First-principles data

* α-cristobalite SiO2(101) with 4.9 single silanols per nm², band of the Mo-O stretch of O bonded to Mo (one mode per cell) at the reacting site before the step O-MoOCl3* + H2S → O-MoOCl2(SH)* + HCl (earlier: MoOCl4 binds at O-H and loses Cl as HCl), 1.6 nm² cell: r2SCAN+rVV10 (remark: such values missed their lab check in r2SCAN+rVV10) harm. freq. 1057 cm^-1, harmonic frequency ω of the deuterated analog (D for H) 1057 cm^-1
* (0001) face of beta-Si3N4 carrying 6.0 NH2 sites and 6.0 NH sites per nm², band of the wag of NH2 bonded to Hf and Si (the 3rd highest in wavenumber of 3 such; one mode per cell) at the reacting site after the step N-HfCl3* + N2H4 → N-HfCl2(NHNH2)* + HCl (earlier: HfCl4 binds at N-H and loses Cl as HCl), 1.5 nm² surface cell: rev-vdW-DF2 (remark: such values missed their lab check in r2SCAN+rVV10; the product may have lower forms; less sure, as it couples to atoms that were held) harm. freq. 736 cm^-1
* bare W(110), gain peak (mostly the bend of NH bonded to C and two W; the lower in wavenumber of 2 such) in the infrared difference spectrum (after less before, reacting groups only, field normal to the surface, 20 cm-1 line width) of the step aniline → NHPh* + H* (aniline dissociates at a bond to H), 1.1 nm² cell: r2SCAN+rVV10 (remark: such values missed their lab check in r2SCAN+rVV10; the product may have lower forms) harm. freq. 1201 cm^-1
* bare (0001)-oriented Ru, band of the C-O stretch of O bonded to C and Ru (the lower in wavenumber of 2 such; one mode per cell) at the reacting site after the step W(CO)6 → W(CO)5* + CO*, 1.0 nm² surface cell: PBEsol (remark: such values missed their lab check in r2SCAN+rVV10; the product may have lower forms) harm. freq. 1474 cm^-1
* otherwise H-covered Si(110), band of the bend of SiH bonded to Ge and two Si (2 modes per cell) beside the reacting site before the step PH3(g) → PH2* + H* (at two bonded surface atoms (bare Ge and bare Ge)), 1.3 nm² cell: rev-vdW-DF2 intensity-weighted mean harmonic frequency 590 cm^-1
* hydroxylated m-HfO2(-111) with 2.3 terminal and 2.3 bridging OH groups per nm², band of the antisymmetric C-H stretch of CH3 bonded to C (2 modes per cell) at the reacting site after the step O-H* + Si(nPr)Cl3 → O-Si(nPr)Cl2* + HCl, 1.3 nm² surface cell: rev-vdW-DF2 (remark: such values missed their lab check in r2SCAN+rVV10; the product may have lower forms) intensity-weighted mean harmonic frequency 3002 cm^-1
* H–Ge(100)(2×1) with one Ge–H bond per dimer atom, band of the symmetric C-H stretch of CH3 bonded to C (one mode per cell) at the reacting site after the step Ge-H* + Hf(NEtMe)4 → Ge-NEtMe* + HfH(NEtMe)3, 1.3 nm² surface cell: r2SCAN+rVV10 (remark: the product may have lower forms) harm. freq. 3020 cm^-1, Morse-estimated fundamental ν01 2890 cm^-1, harmonic frequency ω of the deuterated analog (D for H) 2170 cm^-1
* bare (111)-oriented Pt, band of the Pt-O stretch of O bonded to Pt and Ru (mixed with the symmetric Pt-O stretch of O bonded to three Pt; 2 modes per cell) at the reacting site after the step RuO4 → RuO3* + O*, 1.1 nm² surface cell: r2SCAN+rVV10 (remark: such values missed their lab check in r2SCAN+rVV10; the product may have lower forms) intensity-weighted mean harmonic frequency 454 cm^-1
* ordered Hf0.5Zr0.5O2 in Pc, no. 7, Ta substituting for Hf next to N substituting for O, polar orthorhombic phase, Hf and Zr in alternate (001) planes, charge +2, at a 3-fold site of O, C1 symmetry, local vibrational mode: the only one: r2SCAN (remark: its lab check passed, but had no case like this; may lie within the host's longitudinal optical band) harm. freq. 814 cm^-1, harmonic LVM frequency (defect nitrogen as ¹⁵N instead of ¹⁴N) 802 cm^-1, harmonic LVM frequency with one ¹⁶O located 1.54 Å from the defect N replaced by ¹⁸O 800 cm^-1
* AlN, N self-interstitial, charge +3, Cs symmetry, local vibrational mode: the only one, mainly a stretch of N-N: HSE06 at r2SCAN's lattice harm. freq. 2323 cm^-1
* beta-Ga2O3 in C2/m, Ca on Ga's site next to Si on Ga's site, charge 0, at a 6-fold site of Ga and a 4-fold site of Ga, C1 symmetry, local vibrational mode: the 2nd highest of 4: RPBE at r2SCAN's lattice (remark: its lab check passed, but had no case like this) harm. freq. 887 cm^-1
* ZnO, N substituting for O next to In substituting for Zn, charge 0, C3v symmetry, local vibrational mode: the highest of 2, mainly a stretch of In-N: HSE06 at r2SCAN's lattice (remark: its lab check passed, but had no case like this) harm. freq. 666 cm^-1
* amorphous InGaZnO4 with 6.9 OH per nm², band of the symmetric N-C stretch of CH2 bonded to C and N (mixed with the N-Si stretch of SiH2 bonded to N and O; rock of CH3 bonded to C; the lower in wavenumber of 2 such; one mode per cell) at the reacting site before the step O-SiH2(NEt2)* + H2O → O-SiH2(OH)* + HNEt2 (earlier: SiH2(NEt2)2 binds at O-H and loses NEt2 as HNEt2), 1.2 nm² cell: PBEsol (remark: such values missed their lab check in r2SCAN+rVV10; one small patch, and a learned potential made the glass) harm. freq. 645 cm^-1
* 3C-SiC in F-43m, B on C's site next to O on C's site, 3C polytype, charge +1, Cs symmetry, local vibrational mode: the only one, mainly a stretch of Si-B: r2SCAN (remark: may lie within the host's longitudinal optical band) harm. freq. 975 cm^-1, mode wavenumber in the harmonic approximation (defect B as B-10 rather than B-11) 1007 cm^-1
* bare monoclinic ZrO2(-111), band of the Mo-O stretch of O bonded to Mo and two Zr (one mode per cell) at the reacting site after the step MoO2Cl2 → MoO2Cl* + Cl*, 1.3 nm² cell: r2SCAN+rVV10 (remark: such values missed their lab check in r2SCAN+rVV10; the product may have lower forms) harm. freq. 725 cm^-1
* cubic Y2O3 in Ia-3, no. 206, H in an interstitial position next to F substituting for O, charge 0, C1 symmetry, local vibrational mode: the 3rd highest of 3: PBEsol at r2SCAN's lattice harmonic frequency calculated in the 80-atom host supercell with one k-point 942 cm^-1
* hydroxylated (0001) surface of α-Al2O3 at a bridging OH coverage of 15.3 nm⁻², band of the antisymmetric Mo-F stretch of F bonded to Mo (mixed with the bend of OH bonded to two Al; the higher in wavenumber of 2 such; 2 modes per cell) at the reacting site after the step O-H* + MoF6 → O-MoF5* + HF, 1.4 nm² surface cell: PBEsol (remark: such values missed their lab check in r2SCAN+rVV10; the product may have lower forms; less sure, as it couples to atoms that were held) intensity-weighted mean harmonic frequency 607 cm^-1
* rhombohedral perovskite LaAlO3, H in an interstitial position next to Mg substituting for Al, charge 0, C1 symmetry, local vibrational mode: the 3rd highest of 4, a bend or wag of H across its bond to O: r2SCAN (remark: may depend on the cell's size and k-points) harm. freq. 1163 cm^-1, harmonic vibrational frequency of the deuterated defect (H → D) 839 cm^-1
* GaN, Mn substituting for Ga next to B substituting for Ga, charge 0, C1 symmetry, local vibrational mode: the 3rd highest of 9: r2SCAN (remark: may lie within the host's longitudinal optical band) harm. freq. 752 cm^-1, mode wavenumber in the harmonic approximation (defect B as B-10 rather than B-11) 765 cm^-1